[PBEsol] bulk diffusion of zinc in bcc molybdenum (remark: the same calculation in r2SCAN missed its lab check): vacancy-mediated migration barrier of substitutional Zn on Mo sites, as an Zn–vacancy pair = 1.36 eV